(100)-oriented AuV surface (P2$_{1}$/m, monoclinic), 10.9 Å film
functional: DFT-PBEsol
nearest-neighbor distance averaged over all atoms: 2.543 Å
height difference between the highest and lowest nuclei in the film: 10.24 Å
smallest interatomic separation: 2.336 Å

BaGe$_{2}$Mg$_{2}$, (100) surface slab, about 9 Å thick, with Cd for the outermost Mg
functional: DFT-PBEsol
nearest-neighbor distance averaged over all atoms: 2.801 Å
distance between the outermost atomic planes: 6.937 Å
distance from a substituted site to the nearest host atom in the film: 2.646 Å

AtFPb (P4/nmm, tetragonal), nanosheet, 1 layer
functional: r2SCAN+rVV10
nearest-neighbor distance averaged over all atoms: 2.847 Å
distance between the outermost atomic planes: 6.319 Å
lattice parameter a: 4.211 Å

Sc2Ga3AlN6 (C2/m), (100) surface, 13.6 Å film
functional: DFT-HSE06
nearest-neighbor distance averaged over all atoms: 2.045 Å
height difference between the highest and lowest nuclei in the film: 11.99 Å
smallest interatomic separation: 1.979 Å

(100)-oriented Au$_{2}$PSr surface (I$\bar{4}$m2, tetragonal), 8.7 Å film
functional: DFT-PBEsol
nearest-neighbor distance averaged over all atoms: 2.541 Å
height difference between the highest and lowest nuclei in the film: 6.594 Å
smallest interatomic separation: 2.366 Å

CaHgSn, (10-10) film, about 8 Å thick, with Au for the outermost Hg
functional: DFT-PBEsol
nearest-neighbor distance averaged over all atoms: 2.844 Å
distance between the outermost atomic planes: 7.249 Å
distance from a substituted site to the nearest host atom in the film: 2.694 Å

Pt2NiCuAl6 (P3m1), (11-20) surface, 4.1 Å film
functional: DFT-r2SCAN
nearest-neighbor distance averaged over all atoms: 2.480 Å
height difference between the highest and lowest nuclei in the film: 2.183 Å
smallest interatomic separation: 2.432 Å

(10$\bar{1}$0)-oriented Ba$_{7}$CaSr$_{4}$ surface (P$\bar{3}$m1, trigonal), 5.8 Å film
functional: DFT-r2SCAN
nearest-neighbor distance averaged over all atoms: 4.046 Å
height difference between the highest and lowest nuclei in the film: 4.800 Å
smallest interatomic separation: 3.937 Å

(100)-oriented Mg$_{2}$MnSe$_{3}$ surface (Imm2, orthorhombic), 6.3 Å film
functional: DFT-HSE06
remark: not the ground state
nearest-neighbor distance averaged over all atoms: 2.510 Å
height difference between the highest and lowest nuclei in the film: 4.428 Å
smallest interatomic separation: 2.480 Å

(110)-oriented Co$_{3}$Fe$_{2}$Pt$_{5}$ surface (P4/mmm, tetragonal), 7.6 Å film
functional: DFT-PBEsol
nearest-neighbor distance averaged over all atoms: 2.550 Å
height difference between the highest and lowest nuclei in the film: 5.615 Å
smallest interatomic separation: 2.513 Å

(11$\bar{2}$0)-oriented GaNi$_{2}$Y surface (P6$_{3}$/mmc, hexagonal), 10.2 Å film
functional: DFT-r2SCAN
nearest-neighbor distance averaged over all atoms: 2.494 Å
height difference between the highest and lowest nuclei in the film: 8.132 Å
smallest interatomic separation: 2.365 Å

(100)-oriented AuLaO$_{3}$ surface (P2$_{1}$/m, monoclinic), 15.3 Å film
functional: DFT-HSE06
nearest-neighbor distance averaged over all atoms: 2.061 Å
height difference between the highest and lowest nuclei in the film: 13.79 Å
smallest interatomic separation: 1.966 Å

(100)-oriented AgW$_{7}$ surface (Cmmm, orthorhombic), 7.9 Å film
functional: DFT-r2SCAN
nearest-neighbor distance averaged over all atoms: 2.588 Å
height difference between the highest and lowest nuclei in the film: 6.585 Å
smallest interatomic separation: 2.482 Å

Rb2PdO2 (Cmc21), (010) surface, 11.2 Å film
functional: DFT-HSE06
nearest-neighbor distance averaged over all atoms: 2.305 Å
height difference between the highest and lowest nuclei in the film: 9.483 Å
smallest interatomic separation: 2.042 Å

(110)-oriented CuHfZr$_{2}$ surface (P4/mmm, tetragonal), 8.9 Å film
functional: DFT-r2SCAN
nearest-neighbor distance averaged over all atoms: 2.774 Å
height difference between the highest and lowest nuclei in the film: 6.695 Å
smallest interatomic separation: 2.683 Å

(010)-oriented AuLaSSrTe$_{2}$ surface (Cmcm, orthorhombic), 7.2 Å film
functional: DFT-HSE06
nearest-neighbor distance averaged over all atoms: 2.718 Å
height difference between the highest and lowest nuclei in the film: 4.881 Å
smallest interatomic separation: 2.628 Å

CsRh2As2 (I4/mmm), (100) surface, 8.0 Å film
functional: DFT-r2SCAN
nearest-neighbor distance averaged over all atoms: 2.669 Å
height difference between the highest and lowest nuclei in the film: 6.562 Å
smallest interatomic separation: 2.329 Å

(010)-oriented La$_{2}$Mg$_{4}$PdPt surface (Amm2, orthorhombic), 6.4 Å film
functional: DFT-r2SCAN
nearest-neighbor distance averaged over all atoms: 2.763 Å
height difference between the highest and lowest nuclei in the film: 4.292 Å
smallest interatomic separation: 2.657 Å

(100)-oriented AgBa$_{6}$Mg$_{5}$ surface (Cmmm, orthorhombic), 9.0 Å film
functional: DFT-r2SCAN
nearest-neighbor distance averaged over all atoms: 3.599 Å
height difference between the highest and lowest nuclei in the film: 6.264 Å
smallest interatomic separation: 3.322 Å

(010)-oriented Cs$_{2}$K$_{2}$O$_{4}$Os surface (C2/m, monoclinic), 12.8 Å film
functional: DFT-HSE06
nearest-neighbor distance averaged over all atoms: 2.250 Å
height difference between the highest and lowest nuclei in the film: 11.96 Å
smallest interatomic separation: 1.828 Å

(110)-oriented ordered Bi$_{2}$S$_{1.5}$Se$_{1.5}$ surface (Pmc2$_{1}$, orthorhombic), 7.8 Å film
functional: DFT-PBEsol
nearest-neighbor distance averaged over all atoms: 2.645 Å
height difference between the highest and lowest nuclei in the film: 6.941 Å
smallest interatomic separation: 2.503 Å

(100)-oriented Co$_{5}$Fe$_{2}$Si surface (Pbam, orthorhombic), 9.6 Å film
functional: DFT-r2SCAN
nearest-neighbor distance averaged over all atoms: 2.344 Å
height difference between the highest and lowest nuclei in the film: 9.039 Å
smallest interatomic separation: 2.270 Å

(100)-oriented CaSbSr surface (I4/mmm, tetragonal), 12.1 Å film
functional: DFT-r2SCAN
nearest-neighbor distance averaged over all atoms: 3.284 Å
height difference between the highest and lowest nuclei in the film: 10.48 Å
smallest interatomic separation: 3.123 Å

(100)-oriented La$_{2}$O$_{2}$Sb surface (I4/mmm, tetragonal), 8.0 Å film
functional: DFT-r2SCAN
nearest-neighbor distance averaged over all atoms: 2.398 Å
height difference between the highest and lowest nuclei in the film: 6.106 Å
smallest interatomic separation: 2.225 Å